r2SCAN+rVV10 run on silicon (100) surface in the 2×1 reconstruction with one fluorine atom at each end of every dimer, etch step (*Si)2(*SiF)SiF + NH3(g) → (*Si)2(*SiF)Si(NH2) + HF(g) (NH3 replacing F), 1.18 nm² cell (remark: this method missed its lab check on barriers) finished: activation barrier (from the adsorbed state) = 0.72 eV, transition-state energy (relative to the separated reactants) = 0.12 eV, reverse barrier (from an intermediate) = 0.49 eV, overall barrier (largest rise from any state to a later one, desorption included) = 1.16 eV
optB88-vdW//r2SCAN+rVV10 run on methylated amorphous SiO₂ with 2.8 × 10¹⁴ Si-CH₃/cm² and 1.4 × 10¹⁴ OH/cm² (SiOCH model), reaction Si(nBu)(OH)3 → C4H11O3Si* + H* (by O-H scission, opening one of the surface's Si-O bonds; Si(nBu)(OH)3 = butyltrihydroxysilane), 1.45 nm² cell (remark: r2SCAN+rVV10 missed its lab check on barriers; one patch of a glass that a learned potential made; the slab may have a lower form) finished: activation barrier (from the adsorbed state) = 1.02 eV, transition-state energy (relative to the separated reactants) = -0.35 eV